First-principles data

## tetragonal Al1 In1 Mn1 Ni1 (P4/mmm), +1% biaxial strain parallel to (001)
LDA results
cell volume per atom: 13 Å³ per atom

## rhombohedral Mg2 Pb1 Te4 Zn1 (R3m)
LDA results
cell volume per atom: 34 Å³ per atom

## trigonal ordered Sn$_{0.2}$Si$_{0.8}$C (P3m1)
GFN1-xTB (tight binding) results
cell volume per atom: 12 Å³ per atom

## rhombohedral Al1 In1 O3 (R32)
SevenNet-0 (machine-learned potential) results
cell volume per atom: 11 Å³ per atom